First-principles data

## aluminium nitride, Zr substitutional on Al paired with a vacant Al site, charge +1, spin 3/2, about Cs symmetry, nucleus: N with 2 Al at 1.84 to 1.85 Å and 1 Zr at 1.96 Å, 3.27 Å from the atom with the most spin
HSE results
remark: the ground state is unsure
principal ¹⁴N hyperfine value (smallest in size): 3.25 MHz
principal ¹⁴N hyperfine value (middle in size): 3.25 MHz
principal ¹⁴N hyperfine value (largest in size): 10.0 MHz
core-polarization part of the isotropic ¹⁴N hyperfine coupling: -2.41 MHz